First-principles data

formula & space group & case & theory & remark & result \\
\hline
SrCa2Zn2 & C2/m & Na substituting for Sr, 1 in 5 & DFT-r2SCAN & - & average DOS within approximately ±0.4 eV of the Fermi level 0.791 states/eV per atom \\
RuPtNi$_3$Al$_3$ & Amm2 & - & DFT-HSE06 & - & average DOS within approximately ±0.4 eV of the Fermi level 0.332 states/eV per atom \\
Mg$_7$InSn$_2$ & I4/mmm & - & r²SCAN+SOC & - & average DOS within approximately ±0.4 eV of the Fermi level 0.225 states/eV per atom \\
Pd$_2$Ni$_3$GeSi$_3$ & Amm2 & (010) facet, 10.7 Å thick & DFT-r2SCAN & - & average DOS within approximately ±0.2 eV of the Fermi level 0.377 states/eV per atom \\
Hf$_3$Fe$_2$In$_3$ & P31m & point defect Ga$_{\mathrm{In}}$, site fraction 1/9 & r²SCAN+SOC & - & average DOS within approximately ±0.4 eV of the Fermi level 0.700 states/eV per atom \\
Ni$_{10}$Au$_2$In$_3$Co & Pmmm & - & DFT-HSE06 & doubtful: it includes the strain energy of another functional's geometry & E$_{mix}$ (ref. Ni$_5$AuIn$_2$ and Ni$_5$AuCo$_2$, both I4/mmm) 2.740 meV atom⁻¹ \\
Pb$_3$CdSn$_2$Te$_6$ & Pm & - & DFT-PBEsol & - & average DOS within approximately ±0.4 eV of the Fermi level 0.135 states/eV per atom \\
Ca$_2$Rh$_3$AlSi$_4$ & P$\bar{4}$m2 & - & DFT-PBEsol & - & average DOS within approximately ±0.4 eV of the Fermi level 0.503 states/eV per atom \\